L10 MnGa [P4/mmm]
functional: DFT (PBE)
a-axis length: 2.707 Å
unit-cell edge length c: 3.667 Å
density: 7.704 g/cm^3
nearest-neighbor distance averaged over all atoms: 2.650 Å

SnGeS2TeSe, sheet, in-plane uniaxial ε = +2%, ⊥ shortest lattice translation
functional: PBE+rVV10L
remark: doubtful
density of states N(E) averaged over approximately E_F ± 0.2 eV: 0.250 states/eV per atom